First-principles data

Calculations on interstitial hydrogen in amorphous indium gallium zinc oxide (In:Ga:Zn = 2:2:1) (mean of the samples) with HSE06 (remark: a learned potential made the glass; the activation energy is too high, to judge by measurements) yield an effective long-range hopping barrier with the deepest site as energy zero, charge +1 of 1.36 eV.

With r²SCAN, we obtain for H at an interstitial site in amorphous InGaZnO4 formed by cooling at 270 K/ps (realization no. 5 of the 168-atom cell) (remark: a learned potential made the glass; the activation energy is too high, to judge by measurements) an effective long-range hopping barrier with the deepest site as energy zero, charge +1 of 1.09 eV.

With HSE06 (relaxed in HSE06), we obtain for interstitial H in amorphous In-Ga-Zn oxide (In:Ga:Zn = 4:1:1) (174-atom sample no. 6) (remark: a learned potential made the glass; the activation energy is too high, to judge by measurements) an effective long-range hopping barrier with the deepest site as energy zero, charge +1 of 1.70 eV.

With HSE06 (relaxed in HSE06), we obtain for interstitial hydrogen in amorphous indium gallium zinc oxide (In:Ga:Zn = 3:1:2) (realization no. 5 of the 168-atom cell) (remark: a learned potential made the glass; the activation energy is too high, to judge by measurements; the highest saddle's energy is only estimated) an effective long-range hopping barrier with the deepest site as energy zero, charge +1 of 1.23 eV.

With DD-PBE0, we obtain for oxygen vacancy in amorphous indium–zinc oxide (In:Zn atomic ratio 1:5) (realization no. 4 of the 150-atom cell) (remark: a learned potential made the glass; not checked against measurements; the highest saddle's energy is only estimated) an effective long-range hopping barrier with the deepest site as energy zero, charge +2 of 1.21 eV.

Calculations on interstitial H in non-crystalline In-Ga oxide of metal ratio In:Ga = 1:2 (realization no. 7 of the 180-atom cell) with r²SCAN (remark: a learned potential made the glass; the activation energy is too high, to judge by measurements) yield an effective long-range hopping barrier with the deepest site as energy zero, charge +1 of 1.36 eV.

Calculations on V_O in amorphous In-Ga-Zn-O (In:Ga:Zn = 5:1:6 at. ratio) (realization no. 3 of the 162-atom cell) with HSE06 (relaxed in HSE06) (remark: a learned potential made the glass; not checked against measurements; the highest saddle's energy is only estimated; corrected for the glass's own relaxation) yield an effective long-range hopping barrier with the deepest site as energy zero, charge +2 of 1.41 eV.

Calculations on interstitial H in amorphous In-Zn oxide (In:Zn = 1:2) (mean over samples) with HSE06 (remark: a learned potential made the glass; the activation energy is too high, to judge by measurements) yield an effective long-range hopping barrier with the deepest site as energy zero, charge +1 of 1.34 eV.

With DD-PBE0, we obtain for an O vacancy in amorphous Ga-Zn oxide (Ga:Zn = 2:1) (168-atom sample no. 7) (remark: a learned potential made the glass; not checked against measurements; corrected for the glass's own relaxation) an effective long-range hopping barrier with the deepest site as energy zero, charge +2 of 1.93 eV.

Calculations on interstitial H in non-crystalline Ga-Zn oxide of metal ratio Ga:Zn = 1:2 (realization no. 2 of the 156-atom cell) with DD-PBE0 (remark: a learned potential made the glass; the activation energy is too high, to judge by measurements) yield an effective long-range hopping barrier with the deepest site as energy zero, charge +1 of 1.62 eV.

With HISS, we obtain for an O vacancy in amorphous In-Ga oxide (In:Ga = 1:1) (180-atom sample no. 8) (remark: a learned potential made the glass; not checked against measurements) an effective long-range hopping barrier with the deepest site as energy zero, charge +2 of 1.75 eV.

With DD-PBE0, we obtain for interstitial hydrogen in amorphous indium gallium zinc oxide (In:Ga:Zn = 2:1:3) (realization no. 1 of the 162-atom cell) (remark: a learned potential made the glass; the activation energy is too high, to judge by measurements) an effective long-range hopping barrier with the deepest site as energy zero, charge +1 of 1.51 eV.

With HSE06 (relaxed in HSE06), we obtain for V_O defect in amorphous Ga2O3 (realization no. 5 of the 180-atom cell) (remark: a learned potential made the glass; not checked against measurements) an effective long-range hopping barrier with the deepest site as energy zero, charge +2 of 2.12 eV.

With DD-PBE0, we obtain for V_O in amorphous In-Ga-Zn-O (In:Ga:Zn = 2:1:1 at. ratio) (realization no. 5 of the 171-atom cell) (remark: a learned potential made the glass; not checked against measurements) an effective long-range hopping barrier with the deepest site as energy zero, charge +2 of 1.48 eV.

Calculations on an O vacancy in amorphous In-Ga-Zn oxide (In:Ga:Zn = 2:3:1) (174-atom sample no. 8) with HSE06 (remark: a learned potential made the glass; not checked against measurements; corrected for the glass's own relaxation) yield an effective long-range hopping barrier with the deepest site as energy zero, charge +2 of 1.13 eV.

Calculations on V_O in amorphous In-Ga-Zn-O (In:Ga:Zn = 1:2:1 at. ratio) (realization no. 7 of the 171-atom cell) with DD-PBE0 (remark: a learned potential made the glass; not checked against measurements) yield an effective long-range hopping barrier with the deepest site as energy zero, charge +2 of 1.92 eV.

Calculations on an O vacancy in amorphous In-Zn oxide (In:Zn = 1:3) (153-atom sample no. 3) with HISS (remark: a learned potential made the glass; not checked against measurements) yield an effective long-range hopping barrier with the deepest site as energy zero, charge +2 of 2.03 eV.

Calculations on interstitial H in non-crystalline Ga-Zn oxide of metal ratio Ga:Zn = 5:1 (realization no. 4 of the 174-atom cell) with HISS (remark: a learned potential made the glass; the activation energy is too high, to judge by measurements) yield an effective long-range hopping barrier with the deepest site as energy zero, charge +1 of 1.74 eV.

Calculations on interstitial H in non-crystalline Ga-Zn oxide of metal ratio Ga:Zn = 1:5 (realization no. 1 of the 150-atom cell) with DD-PBE0 (remark: a learned potential made the glass; the activation energy is too high, to judge by measurements) yield an effective long-range hopping barrier with the deepest site as energy zero, charge +1 of 1.48 eV.

Calculations on oxygen vacancy in amorphous indium–zinc oxide (In:Zn atomic ratio 2:1) (realization no. 6 of the 168-atom cell) with HSE06 (remark: a learned potential made the glass; not checked against measurements) yield an effective long-range hopping barrier with the deepest site as energy zero, charge +2 of 0.91 eV.

Calculations on interstitial H in non-crystalline In-Ga oxide of metal ratio In:Ga = 2:1 (realization no. 3 of the 180-atom cell) with HSE06 (relaxed in HSE06) (remark: a learned potential made the glass; the activation energy is too high, to judge by measurements) yield an effective long-range hopping barrier with the deepest site as energy zero, charge +1 of 1.52 eV.

Calculations on a-In2O3:H_i (realization no. 4 of the 180-atom cell) with DD-PBE0 (remark: a learned potential made the glass; the activation energy is too high, to judge by measurements) yield an effective long-range hopping barrier with the deepest site as energy zero, charge +1 of 1.39 eV.

Calculations on interstitial hydrogen in amorphous indium gallium zinc oxide (In:Ga:Zn = 1:3:6) (realization no. 7 of the 154-atom cell) with r²SCAN (remark: a learned potential made the glass; the activation energy is too high, to judge by measurements) yield an effective long-range hopping barrier with the deepest site as energy zero, charge +1 of 1.12 eV.

With HISS, we obtain for V_O in amorphous In-Ga-Zn-O (In:Ga:Zn = 1:1:2 at. ratio) (realization no. 2 of the 162-atom cell) (remark: a learned potential made the glass; not checked against measurements; the highest saddle's energy is only estimated) an effective long-range hopping barrier with the deepest site as energy zero, charge +2 of 1.42 eV.

With HSE06, we obtain for interstitial hydrogen in amorphous indium gallium zinc oxide (In:Ga:Zn = 1:3:2) (realization no. 2 of the 168-atom cell) (remark: a learned potential made the glass; the activation energy is too high, to judge by measurements) an effective long-range hopping barrier with the deepest site as energy zero, charge +1 of 1.38 eV.

With r²SCAN, we obtain for oxygen vacancy in amorphous indium–zinc oxide (In:Zn atomic ratio 1:1) (realization no. 4 of the 162-atom cell) (remark: a learned potential made the glass; not checked against measurements) an effective long-range hopping barrier with the deepest site as energy zero, charge +2 of 1.36 eV.

Calculations on oxygen vacancy in amorphous indium–zinc oxide (In:Zn atomic ratio 5:1) (realization no. 1 of the 174-atom cell) with r²SCAN (remark: a learned potential made the glass; not checked against measurements) yield an effective long-range hopping barrier with the deepest site as energy zero, charge +2 of 1.29 eV.

Calculations on interstitial hydrogen in amorphous indium gallium zinc oxide (In:Ga:Zn = 3:1:1) (realization no. 6 of the 168-atom cell) with DD-PBE0 (remark: a learned potential made the glass; the activation energy is too high, to judge by measurements) yield an effective long-range hopping barrier with the deepest site as energy zero, charge +1 of 1.45 eV.

Calculations on interstitial hydrogen in amorphous indium tin zinc oxide (In:Sn:Zn = 3:1:2) (realization no. 1 of the 145-atom cell) with DD-PBE0 (remark: a learned potential made the glass; the activation energy is too high, to judge by measurements) yield an effective long-range hopping barrier with the deepest site as energy zero, charge +1 of 1.26 eV.

Calculations on interstitial hydrogen in amorphous indium gallium zinc oxide (In:Ga:Zn = 1:1:4) (realization no. 4 of the 156-atom cell) with r²SCAN (remark: a learned potential made the glass; the activation energy is too high, to judge by measurements) yield an effective long-range hopping barrier with the deepest site as energy zero, charge +1 of 1.03 eV.

With HSE06 (relaxed in HSE06), we obtain for interstitial H in amorphous In-Ga-Zn oxide (In:Ga:Zn = 2:1:2) (161-atom sample no. 3) (remark: a learned potential made the glass; the activation energy is too high, to judge by measurements) an effective long-range hopping barrier with the deepest site as energy zero, charge +1 of 1.17 eV.

Calculations on V_O in amorphous In-Ga-Zn-O (In:Ga:Zn = 10:1:1 at. ratio) (realization no. 2 of the 177-atom cell) with DD-PBE0 (remark: a learned potential made the glass; not checked against measurements; the highest saddle's energy is only estimated) yield an effective long-range hopping barrier with the deepest site as energy zero, charge +2 of 1.30 eV.